Compound  Symmetry  System  Method  Magnetization M [μ_B/atom]
VTiS3Se  Cm  -  r2SCAN+rVV10  0.18
VF2Cl2  P2/c  at 1.5 GPa  HISS  0.20